compound & case & functional & remark & per-cell infrared absorption intensity for light polarized normal to the surface [km/mol] \\
\hline
amorphous SiO2 with 4.1 OH per nm² & band of the umbrella of CH3 bonded to C (mixed with the wag of CH2 bonded to C and N; 2 modes per cell) at the reacting site before the step (O)2Hf(NEtMe)2* + H2O → (O)2Hf(NEtMe)(OH)* + HNEtMe (earlier: Hf(NEtMe)4 binds at O-H and loses NEtMe as HNEtMe, then the grafted group loses NEtMe as HNEtMe to another O-H), 1.5 nm² cell & DFT-PBEsol & not checked against measurements; one small patch, and a learned potential made the glass & 5.7 \\